DFT results

DFT-PBEsol predicts that tetragonal CuScTi in P4/nmm, #129 has a density of states within about 0.2 eV of the Fermi level of 1.260 states/eV per atom, a shear modulus (Hill average) of 39.65 GPa, a Young's modulus (Hill average) of 104.9 GPa, an elastic constant C11 of 140.8 GPa, an elastic constant C12 of 58.42 GPa and an elastic constant C13 of 88.91 GPa.
vdW-DF-cx gives Au3In in P4/mmm a density of states within about 0.2 eV of the Fermi level of 0.368 states/eV per atom and a mean Fermi velocity of 10.01 10⁵ m/s.
DFT-HSE06 predicts that BaCaNi2Si2 in P4mm has a density of states within about 0.2 eV of the Fermi level of 0.463 states/eV per atom, a shear modulus (Hill average) of 21.03 GPa, a Young's modulus (Hill average) of 50.94 GPa, an elastic constant C11 of 85.32 GPa, an elastic constant C12 of 8.37 GPa and an elastic constant C13 of 19.09 GPa.
DFT-HSE06 predicts that Hf2Mo in Cmcm has a density of states within about 0.2 eV of the Fermi level of 0.763 states/eV per atom, a shear modulus (Hill average) of 53.19 GPa, a Young's modulus (Hill average) of 140.0 GPa, a Poisson's ratio (Hill average) of 0.317, a longitudinal speed of sound in a polycrystal of 3.973 km/s and a transverse speed of sound in a polycrystal of 2.058 km/s.
DFT-HSE06 gives rhombohedral AgSe2Tl in R-3m, #166 a density of states within about 0.2 eV of the Fermi level of 0.400 states/eV per atom and a mean Fermi velocity of 5.070 10⁵ m/s.
r2SCAN+SOC predicts that hexagonal C2Nb4PZn in P-6m2, #187 has a density of states within about 0.2 eV of the Fermi level of 0.298 states/eV per atom.
HSE06+D3(BJ) predicts that hexagonal STeTi in P-6m2, #187 has a density of states within about 0.2 eV of the Fermi level of 0.449 states/eV per atom and a largest spin moment on one atom of 0.052 μB.
DFT-PBEsol predicts that rhombohedral CGaZr2 in R3m, #160 has a density of states within about 0.2 eV of the Fermi level of 0.377 states/eV per atom, a mean Fermi velocity of 4.539 10⁵ m/s, a shear modulus (Hill average) of 87.53 GPa, a Young's modulus (Hill average) of 215.7 GPa, an elastic constant C11 of 272.2 GPa and an elastic constant C12 of 77.90 GPa.